{"formula": "hexagonal Cs3As", "sg": "P6_3cm", "xc": "r2SCAN+rVV10", "crystallographic density Dx [g/cm^3]": 4.33, "formation energy with respect to competing phases [meV/atom]": -63, "atomisation energy per atom [eV per atom]": 1.81}
{"formula": "tetragonal Li4YbMg4(1 1 0) slab", "sg": "I4/mmm", "xc": "DFT-r2SCAN", "E_vac − EF [eV]": 3.17}
{"formula": "cubic SnS2(1 0 0) slab", "sg": "Fd-3m", "xc": "r2SCAN+rVV10", "surface energy per unit area [J/m^2]": 0.52}
{"formula": "tetragonal Cu2SnBr5", "sg": "I4/m", "xc": "DFT-r2SCAN", "crystallographic density Dx [g/cm^3]": 4.77, "formation energy with respect to competing phases [meV/atom]": 48, "atomisation energy per atom [eV per atom]": 2.75, "Fermi-level density of states [per eV per atom]": 0.53}